Computed values

[r²SCAN+rVV10] In2Al2NP3 (Pmm2): calculated widest gap near the Fermi level = 0.470 eV, calculated gap between filled and empty levels = 0.470 eV